Calculated properties

We ran rev-vdW-DF2 on H2* on C6H6-precovered Mo(110), 2.3 C6H6 nm⁻² (surface cell area 1.75 nm²) and found that its d_min(H–Mo), adsorbate H to surface Mo is 1.89 angstrom and its adsorbate H–H bond length is 0.90 angstrom.